Calculated properties

1. TaSiC2 [P63mc]: PET-OMat-S (machine-learned potential) arithmetic mean of the Voigt and Reuss shear moduli 88.55 GPa, Young's modulus (Voigt–Reuss–Hill average) 230.2 GPa, C11 343.5 GPa, C12 109.9 GPa, C13 113.3 GPa, C33 367.4 GPa
2. vanadium tin sulfide (VSnS4) [Cmmm, no. 65]: PET-OMat-S (machine-learned potential) arithmetic mean of the Voigt and Reuss shear moduli 33.33 GPa, Young's modulus (Voigt–Reuss–Hill average) 87.45 GPa, Poisson's ratio (Hill) 0.312, longitudinal acoustic velocity (polycrystalline average) 5.574 km s⁻¹, transverse elastic wave velocity in the polycrystal 2.915 km s⁻¹, Debye temperature from elastic wave velocities 351.8 K
3. SnPbSSe [R3m, no. 160]: PET-OMAD-S (machine-learned potential) arithmetic mean of the Voigt and Reuss shear moduli 24.66 GPa, Young's modulus (Voigt–Reuss–Hill average) 63.97 GPa, C11 85.13 GPa, C12 29.94 GPa, C13 43.81 GPa, C33 67.26 GPa
4. Li2Nb3S6Te [Amm2]: PET-OMAD-S (machine-learned potential) arithmetic mean of the Voigt and Reuss shear moduli 22.15 GPa, Young's modulus (Voigt–Reuss–Hill average) 59.48 GPa, Poisson's ratio (Hill) 0.343, longitudinal acoustic velocity (polycrystalline average) 4.579 km s⁻¹, transverse elastic wave velocity in the polycrystal 2.239 km s⁻¹, Debye temperature from elastic wave velocities 279.7 K